First-principles data

Task: estimate the HSE06 hybrid DFT result for Ga₄BPAs₄ (Imm2, #44) (+2% biaxial strain parallel to (100)).
Answer: calculated band gap 1.01 eV

Q: What does DFT (PBEsol) give for AlCo₅ (P-62m, #189) (+2% biaxial strain parallel to (0001))?
A: The DOS near E_F (about ±0.2 eV) is 1.235 states/eV per atom, the spin polarization around the Fermi energy is -61.71 %, the largest on-site spin moment is 1.426 Bohr magnetons, the magnetocrystalline anisotropy energy E_MCA (positive favors an easy axis) is 0.041 meV per atom, the volumetric magnetocrystalline anisotropy K_mc (positive for easy axis, negative for easy plane) is 0.592 MJ/m³ and the orbital moment of the most magnetic element is 0.075 Bohr magnetons.